Q: What does DFT (r2SCAN) give for the (100) surface of SnSiO4 (Pmn21) (4.4 Å film)?
A: The mean NN distance is 1.729 angstrom, the film thickness (nucleus to nucleus) is 4.542 angstrom and the minimum interatomic distance is 1.536 angstrom.

Task: estimate the DFT (PBE) result for Cl substituting for S in a sheet of WSSe (1 in 12) (remark: doubtful).
Answer: electron work function 4.02 eV

Task: estimate the DFT (PBEsol) result for Nb substituting for Hf (6-fold site) in Sr2Hf7O16 (R-3) (1 in 7).
Answer: total spin moment m$_s$ of the cell 1 μ_B and largest single-site spin moment (m$_{max}$) 0.642 μ_B

Task: estimate the DFT (PBEsol) result for ZnSiCS (R3m).
Answer: c$_{13}$ 64.45 GPa, c$_{33}$ 313.9 GPa, c$_{44}$ 65.78 GPa, VRH Poisson's ratio 0.245, longitudinal acoustic velocity (polycrystalline average) 7.789 km s⁻¹ and speed of sound (shear waves, polycrystal) 4.526 km s⁻¹

Q: What does SevenNet-0 (machine-learned potential) give for InGaAsSb (11-20) (R3m) (8.8 Å thick film)?
A: The surface energy γ is 0.38 J m⁻².

Q: What does DFT (r2SCAN) give for Zn$_3$CdO$_4$ (P-43m)?
A: The m$_e$* is 0.13 m0.

Q: What does DFT (PBEsol) give for Ti$_2$GeSi$_3$ (C222$_1$)?
A: The density of states within about 0.4 eV of the Fermi energy is 0.352 states/eV per atom.

Task: estimate the DFT (r2SCAN) result for Sb$_{\mathrm{Ge}}$[0] (site 2 of 2) in GST (Cm) (pure-element reservoirs, 36-atom supercell) (remark: doubtful: it includes the strain energy of another functional's geometry).
Answer: defect formation enthalpy ΔH$_f$ 0.02 eV

Task: estimate the rev-vdW-DF2 result for SnPb3O4 (I4mm).
Answer: calculated bandgap energy 0.93 eV

Q: What does optB88-vdW give for Vac$_{\mathrm{Te}}$[0] (next to 2 Ga and 1 V) in GaVTe$_4$ (P2/m) (pure-element reservoirs, 24-atom supercell) (remark: doubtful: it includes the strain energy of another functional's geometry)?
A: The defect formation enthalpy ΔH$_f$ is 0.72 eV.

Q: What does DFT-LDA give for a neutral Ga interstitial in InGa2AlSb4 (P1) (32-atom cell, from the pure elements) (remark: doubtful: it includes the strain energy of another functional's geometry)?
A: The defect formation enthalpy ΔH$_f$ is 1.21 eV.

Q: What does MACE-MPA-0 (machine-learned potential) give for a neutral Pb vacancy (next to 4 Si) in Pb3Si2C (I-4m2) (30-atom cell, from the pure elements)?
A: The defect formation enthalpy ΔH$_f$ is 0.48 eV.

Q: What does PET-OMat-S (machine-learned potential) give for the (001) surface of CrB-type BaPb (Cmcm) (9.6 Å film)?
A: The surface energy γ is 0.40 J m⁻².

Q: What does PET-OMat-S (machine-learned potential) give for Mo$_2$AsP (Pmc2$_1$)?
A: The formation energy is -0.39 eV atom⁻¹.

Q: What does DFT (r2SCAN) give for V$_{\mathrm{S}}$[0] in W$_2$SSe$_3$ (P-1) (24 atoms/cell)?
A: The calculated maximum gap around the Fermi energy is 0.643 eV and the calculated energy gap between occupied and unoccupied states is 0.643 eV.

Task: estimate the PET-MAD-S 1.6 (machine-learned potential) result for MoTiSr$_2$BaO$_8$ (R3m, no. 160).
Answer: volume per atom 15.7 Å³ per atom

Q: What does WC give for Cd$_2$HgTe$_3$ (1 0 0) (I-4m2) (4.7 Å thick film)?
A: The ionisation energy is 5.32 eV.

Q: What does DFT (PBE) give for a neutral N vacancy in Si2N2O (Cmc21) (30-atom cell)?
A: The total spin moment m$_s$ of the cell is 1 μ_B and the largest single-site spin moment (m$_{max}$) is 0.171 μ_B.

Q: What does PBE+D3(BJ) give for the (001) surface of rutile SnO2 (P42/mnm) (8.0 Å film)?
A: The ionisation energy is 6.35 eV.
Experimentally, SnO2 (P42/mnm) has an ionisation energy of 7.9 eV (valence band maximum relative to vacuum).

Q: What does DFT (r2SCAN) give for GaAl$_4$As$_5$ (Cm)?
A: The unit-cell edge length a is 13.31 angstrom, the unit cell dimension b is 4.016 angstrom, the c-axis lattice parameter is 9.828 angstrom and the angle β between the conventional lattice vectors a and c is 119.5 °.

Task: estimate the hybrid DFT (HSE06) result for a slab model of the (10-10) surface of strontium (approx. thickness 11 Å, Pb instead of the outermost Sr) (remark: doubtful: this k-mesh is coarse for a metal).
Answer: electron work function 3.04 eV

Q: What does PBE0@PBE give for a slab model of the (100) surface of barium hydride chloride (approx. thickness 9 Å, Sr instead of the outermost Ba)?
A: The EA is 0.85 eV.

Q: What does DFT (r2SCAN) give for Cd$_4$SeS$_3$ (P-43m)?
A: The volume per atom is 26.3 Å³ per atom.

Task: estimate the DFT-LDA result for ScNbS2Se2 (C2/m) (remark: doubtful: it includes the strain energy of another functional's geometry).
Answer: formation energy -1.24 eV atom⁻¹

Q: What does DFT-LDA give for V$_{\mathrm{Zn}}$[0] in ZnCd$_3$S$_4$ (P-43m) (pure-element reservoirs, 32-atom supercell) (remark: doubtful: it includes the strain energy of another functional's geometry)?
A: The defect formation enthalpy ΔH$_f$ is 4.44 eV.

Q: What does DFT (PBE) give for Ga substituting for Zn (site 2 of 3) in Mg2Zn3O5 (R3m) (1 in 9)?
A: The unit-cell edge length a is 3.279 angstrom, the c-axis lattice parameter is 39.99 angstrom, the mean distance between the dopant and its 4 nearest neighbours is 1.920 angstrom and the relative change in mean atomic volume is 0.767 %.

Task: estimate the DFT (r2SCAN) result for Pb$_{\mathrm{Ta}}$ (site 3 of 3) in TiTa$_3$NbC$_5$ (R3m) (16.7% Pb substitution).
Answer: density of states within about 0.4 eV of the Fermi energy 0.257 states/eV per atom

Q: What does DFT-LDA give for Ca$_3$GeN (Pm-3m)?
A: The VRH Poisson's ratio is 0.228, the longitudinal acoustic velocity (polycrystalline average) is 6.140 km s⁻¹, the speed of sound (shear waves, polycrystal) is 3.644 km s⁻¹ and the Debye temperature from elastic constants is 437.8 K.

Q: What does PBEsol+D3(BJ) give for Pb$_{\mathrm{Al}}$ in alpha-lithium aluminate (+1% (0001) biaxial strain ({111} of the parent cubic lattice), 1 out of 13 replaced) (remark: doubtful: it includes the strain energy of another functional's geometry)?
A: The substitution energy is 8.94 eV.

Q: What does DFT (PBEsol) give for TaSiC$_2$ (P6$_3$mc)?
A: The density of states within about 0.2 eV of the Fermi energy is 0.364 states/eV per atom.

Task: estimate the DFT (PBEsol) result for V$_{\mathrm{Sn}}$[0] in CsRbSnCl$_6$ (F-43m) (36 atoms/cell).
Answer: average outward relaxation of the first-neighbor shell around the defect -0.168 angstrom and greatest distance moved by any host atom 0.848 angstrom

Task: estimate the PET-OMat-S (machine-learned potential) result for Hf$_2$Sn$_2$TeS$_3$Se$_4$ (P1).
Answer: speed of sound (shear waves, polycrystal) 1.100 km s⁻¹ and Debye temperature from elastic constants 111.5 K